[PBEsol] Nb5Ag3 (Cmm2): formation energy from the elements = 0.09 eV per atom
[SevenNet-l3i5 (machine-learned potential)] Sc5Ag4In (P4/mmm): formation energy from the elements = -0.31 eV per atom